Computed values

| formula | space group | system | functional | titanium heat of solution [eV] | solution energy of Ti referenced to its chemical potential at saturation [eV] | lattice volume change per dissolved titanium atom [Å3] |
|---|---|---|---|---|---|---|
| ε-Fe2N-type tungsten hemicarbide | - | dilute solid solution of titanium | r²SCAN | -2.00 | -0.27 | -0.3 |
| Ta3 W1 | Immm | dilute solid solution of titanium | r²SCAN | 0.16 | 0.16 | -1.2 |
| W3Mo | Fm-3m | dilute Ti solute | r²SCAN | -0.91 | -0.10 | -0.6 |
| orthorhombic palladium monogermanide | - | dilute solid solution of titanium | r²SCAN | -0.52 | 0.84 | 1.8 |
| N4 Sc2 Zr3 | P-3m1 | dilute solid solution of titanium | r²SCAN | -0.08 | 0.20 | -5.3 |
| C2 Hf2 Nb1 | C2/c | dilute solid solution of titanium | r²SCAN | -0.36 | -0.03 | -3.4 |
| Fe2Co5 | C2/m | dilute Ti solute | r²SCAN | -0.52 | 0.30 | 3.8 |
| FeSi | Pm-3m | dilute Ti solute | r²SCAN | -1.45 | 0.13 | 4.2 |
| Mo4N3 | Imm2 | dilute Ti solute | r²SCAN | -2.33 | 0.47 | -0.6 |